DFT results

platinum germanide (Pt₃Ge₂) [Cmcm, No. 63] | r²SCAN, for the best-conducting or the mean polarisation | lowest plasmon energy (best-conducting or mean polarization) 18.88 eV
actinium gallium oxide (AcGaO) [Cmcm, No. 63] | r²SCAN+rVV10, for the best-conducting or the mean polarisation | lowest plasmon energy (best-conducting or mean polarization) 1.40 eV
thallium antimonide (TlSb) [Pm3̄m, No. 221] | r²SCAN+rVV10, for the best-conducting or the mean polarisation | lowest plasmon energy (best-conducting or mean polarization) 11.54 eV
calcium magnesium copper antimonide (Ca₂MgCuSb₄) [P4̄m2, No. 115], wavelength: 633, thickness: 10 | PBEsol, for the best-conducting or the mean polarisation (remark: above a zero of ε1 at 2.05 eV that is too damped to count) | lowest plasmon energy (best-conducting or mean polarization) 14.20 eV
RbSc4Se5 [P-6m2] | r²SCAN+rVV10, for the best-conducting or the mean polarisation (remark: above a zero of ε1 at 0.35 eV that is too damped to count) | lowest plasmon energy (best-conducting or mean polarization) 1.87 eV
thorium iridium telluride (Th₅IrTe₄) [C2/m, No. 12] | r²SCAN+rVV10, for the best-conducting or the mean polarisation (remark: above a zero of ε1 at 2.04 eV that is too damped to count) | lowest plasmon energy (best-conducting or mean polarization) 15.93 eV
Sr-Zn compound SrZn₂ [P6/mmm, No. 191], wavelength: 633, thickness: 10 | PBEsol, for the best-conducting or the mean polarisation | lowest plasmon energy (best-conducting or mean polarization) 10.23 eV
BaAu2Sn2 [P4/nmm] | r²SCAN, for the best-conducting or the mean polarisation | lowest plasmon energy (best-conducting or mean polarization) 11.09 eV
K-Au compound K₂Au [Fm3̄m, No. 225], wavelength: 633, thickness: 10 | PBE, for the best-conducting or the mean polarisation | lowest plasmon energy (best-conducting or mean polarization) 2.46 eV
Sc-Nb-Ni compound ScNbNi₆ [Pmm2, No. 25] | r²SCAN, for the best-conducting or the mean polarisation | lowest plasmon energy (best-conducting or mean polarization) 9.73 eV
ordered LiHg₀.₅Zn₀.₅ [Fm3̄m, No. 225] | r²SCAN+rVV10, for the best-conducting or the mean polarisation | lowest plasmon energy (best-conducting or mean polarization) 6.75 eV
Ba-Ca-Au compound BaCa₂Au₄ [Immm, No. 71], wavelength: 633, thickness: 10 | PBE, for the best-conducting or the mean polarisation | lowest plasmon energy (best-conducting or mean polarization) 8.58 eV